With non-SCC DFTB+LJ (tight binding), we obtain for a two-dimensional structure of r-boron nitride (R3m, no. 160) (3 monolayers) an effective mass of electrons of 0.54 mₑ.

With LAK, we obtain for CaMgTe2 (P3m1, no. 156) an effective mass of electrons of 0.24 mₑ.

With DFT-PBEsol, we obtain for NbO8Sc2Ta (P1, no. 1) an effective mass of electrons of 1.42 mₑ.

Calculations on Ge3Mg2O8Sn3 (Pm, no. 6) with DFT-PBEsol yield an effective mass of electrons of 0.43 mₑ.

With DFT-PBEsol, we obtain for ordered In0.4Al0.6P (Imm2, no. 44) an effective mass of electrons of 0.33 mₑ.

With DFT-PBE, we obtain for ordered AlP0.6Sb0.4 (I-4m2, no. 119) an effective mass of electrons of 0.25 mₑ.

Calculations on GeSi22Sn (P1, no. 1) with RPBE yield an effective mass of electrons of 0.29 mₑ.

With PBE+D3(BJ), we obtain for GaAlTe2 (P3m1) an effective mass of electrons of 0.30 mₑ.